Compound & Case & Theory & Remark & Result \\
\hline
Ge–H bond of the SiGe model cluster Ge(SiH3)3–H oxidized by aqueous CH3C(O)OOH in the presence of HF & 3 extra explicit H2O, preassociated etchant at 1 mol/L, concerted oxidation & ωB97M-V/C-PCM//B3LYP-D4 & this method missed its lab check; probably too high, as this functional overestimates saddles with a long O-O bond & relative free energy of the TS (Ge-H and O-O cleavage with Ge-O and H-O formation, separated reactants = 0, 25 °C) 137.4 kJ mol⁻¹ \\
the aqueous cleavage of the In-N bond of In(OH)2(H2O)-NHIn(OH)2(H2O) (a cluster model of InN) by OH⁻ & 3 further explicit waters, etchant at 1 mol/L, hydrolysis & PBE0-D3(BJ)/SMD//B3LYP-D4 & this method missed its lab check; includes the metal's uptake of water; the metal may hold too few waters; forms with a further bridge, which can be much lower, were left out & G_rel(TS) referenced to separated reactants, In-N bond cleavage plus H transfer, 25 °C 19.1 kJ mol⁻¹ \\
the aqueous cleavage of the Si-H bond of Si(OSiH3)(SiH3)2-H (a cluster model of silicon's native oxide) by acid hydrolysis with H3O⁺ & 3 further explicit waters, etchant at 1 mol/L, direct path with no adduct & ωB97M-V/C-PCM//B3LYP-D4 & this method missed its lab check; a structure keeps a stray imaginary mode; probably too high, as the hydronium must stay beside the bond & relative Gibbs free energy of the TS for Si–O formation, Si–H cleavage and 3 H transfers at 25 °C (separated reactants = 0) 133.4 kJ mol⁻¹ \\